Calculated properties

free-standing rutile (P42/mnm) TiO2(001) slab with 10 cation layers, relaxed in-plane lattice parameters, as-cut surface areas, clean surfaces by PBEsol on r²SCAN+rVV10 geometries (remark: not checked against measurements; these methods wrongly put other TiO2 phases below rutile) → energy above the bulk P42/mnm rutile phase 343.8 meV per cation
β-Si3N4 (P63/m), interstitial Fe, net spin 3 μB at charge -1 and 2 μB at charge -2, in a metastable form at charge -1 by HISS → mass-weighted atomic displacement between the relaxed -1 and -2 charge states 6.58 amu^½ Å, ΔR_max between charge states -1 and -2 0.81 angstrom
elementary step CH3NH2* → CH3* + NH2* on Si-terminated IrSi(011) (b < a < c setting) by rev-vdW-DF2 (remark: not checked against measurements) → reaction energy at infinite separation of the adsorbed species -0.64 eV
adsorbate-free Si(001)-(2x1), band of the bend of SiH bonded to C and two Cl (2 modes per cell) at the reacting site after the step SiH2Cl2(g) → SiHCl2* + H* (at the two atoms of one dimer (bare Si and bare C)), supercell cross-section 2.4 nm² by r²SCAN+rVV10 (remark: the product may have lower forms) → intensity-weighted mean harmonic frequency 799 cm⁻¹
the second intermediate in the aqueous cleavage of the Si-N bond of SiH(NH2)2-NHSiH3 (a cluster model of hydrogen-rich nitride or polysilazane) by water (helped by H3PO4), 3 further explicit waters, etchant at 1 mol/L, associative path; at this point: adduct by ωB97M-V/SMD//B3LYP-D4 → WBI(Si–N_leaving) 0.81, IAO atomic charge at the Si centre 1.52 e, intrinsic atomic orbital (IAO) charge of the departing nitrogen -1.18 e, bond order (Wiberg) of the new Si–O linkage 0.65
a-In–Ga–Zn–O with cation ratio In:Ga:Zn = 2:1:1, O atom (bonded to 4 In; 3.92 Å from the defect) at an O vacancy holding one H (charge -1; as H on metal; the missing O was bonded to 3 In and 1 Zn; nearest metals In at 2.0 Å, In at 2.1 Å, Zn at 2.3 Å, In at 2.5 Å and Zn at 3.3 Å) by HSE06 on r²SCAN geometries (remark: such values missed their lab check; a learned potential made the glass; it may ionize in a larger cell; metals trap two of the electrons, and in HSE06 such forms are almost never as stable as charge +1; includes a lasting rearrangement of the glass) → C_Q (e²qQ/h) of ¹⁷O 3.82 MHz
quartz (silica) (P3221, #154), C_O-C_Si associate, charge state +2, C1 symmetry by RPBE at r²SCAN's lattice → interatomic distance d_C–O averaged over 2 O atoms adjacent to one member of the defect's C pair 1.270 angstrom, length of the shortest C–O bond at the defect center 1.262 angstrom
bare W(110) surface, reaction HBpin → B(pin)* + H* (HBpin = pinacolborane), at a gas pressure of 10 Pa, in a 1.13 nm² simulation cell by transition-state theory on optB88-vdW//r²SCAN+rVV10 (remark: r2SCAN+rVV10 missed its lab check on sticking probabilities; assumes that the H is carried off) → log₁₀ of the net reaction rate per surface site (s⁻¹) at 150 °C, side reactions ignored 4.4, log₁₀ of the net reaction rate per surface site (s⁻¹) at 250 °C, side reactions ignored 4.3, log₁₀ of the net reaction rate per surface site (s⁻¹) at 350 °C, side reactions ignored 4.3, log₁₀ of the net reaction rate per surface site (s⁻¹) at 450 °C, side reactions ignored 4.2
reaction Ru(PhEt)(chd)* + O* → Ru(cyclo[C(CHCH3)CHCHCHCHCH])(chd)* + OH* on Ru(0001) precovered with 7.5 O per nm², 1.59 nm² cell, PhEt: ethylbenzene, chd: 1,3-cyclohexadiene by harmonic transition-state theory on r²SCAN+rVV10//rev-vdW-DF2 (remark: the same calculation in rev-vdW-DF2 missed its lab check on clean surfaces' barriers; may be too fast, as any rise to the separated fragments isn't counted) → log10 of the forward rate constant in site⁻¹ s⁻¹ at 200 °C and unit coverages -4.8, log10 of the forward rate constant in site⁻¹ s⁻¹ at 300 °C and unit coverages -1.5, log10 of the forward rate constant in site⁻¹ s⁻¹ at 400 °C and unit coverages 0.8
gas-phase reaction (ZnF2)2 → 2 ZnF2 by B2GP-PLYP-D3(BJ)//ωB97X-D3(BJ) (remark: not checked against measurements) → 0 K bond dissociation energy 1.32 eV
one tin atom on an unsupported, defect-free monolayer of 1H-WSe2 by rev-vdW-DF2 on r²SCAN+rVV10 geometries (remark: the same calculation in r2SCAN+rVV10 missed its lab check) → binding energy at the global-minimum site with respect to the free atom, positive if bound 0.97 eV, saddle-point energy for permeation relative to the free atom 3.95 eV
hexagonal Zr6PtSb2 (P-62m, #189), r2SCAN-relaxed structure by HSE06 + Boltzmann transport with a constant mean free path (remark: the same calculation in r2SCAN missed its lab check; so anisotropic that a polycrystal's value can lie far from the mean) → nH(295 K) from the magnitude of the mean Hall coefficient 0.416 ×10²² cm⁻³
chlorine incorporated in place of oxygen in an amorphous oxide of In, Ga and Zn in the atomic ratio 1:2:1, charge +1, as a chloride ion, with Cl bonded to In at 2.47 Å, In at 2.62 Å, In at 2.96 Å by r²SCAN (remark: a learned potential made the glass) → highest harmonic frequency from a partial Hessian of the defect atoms only 292 cm⁻¹, atoms-in-molecules (AIM) charge on that chlorine atom -0.64 e
gas-phase dissociation ZnCl2(NCMe) → ZnCl(NCMe) + Cl, NCMe: acetonitrile by ωB97M-V//ωB97X-D3(BJ) (remark: not checked against measurements) → 0 K bond dissociation energy 4.61 eV
chlorine substituting for oxygen in amorphous gallium zinc oxide with Ga:Zn = 5:1, O site originally coordinated by three Ga atoms at 1.83, 1.84 and 1.92 Å by r²SCAN (remark: a learned potential made the glass; not checked against measurements; one site in one model) → energy change on filling the oxygen vacancy from ½Cl2 (charge 0 before and +1 after, Fermi level at the conduction band edge, negative if favourable) -0.20 eV, energy change on filling the oxygen vacancy from ½Cl2 (charge +2 before and +1 after, Fermi level at the conduction band edge, negative if favourable) -2.20 eV
gas-phase dissociation Ge(OEt)2⁻ → Ge(OEt) + OEt⁻ by ωB97M-V//ωB97X-D3(BJ) (remark: not checked against measurements) → E_diss at 0 K 2.57 eV